First-principles data

Crystal	Space group	Functional	Remark	Mixing enthalpy with respect to P3m1 Bi<sub>2</sub>SSeCl<sub>2</sub> and P3m1 Bi<sub>2</sub>OSeCl<sub>2</sub> [meV atom⁻¹]
monoclinic Bi₄SOSe₂Cl₄	Cm, monoclinic	rVV10	doubtful: the cell and its end members may not have kept one structure	9.079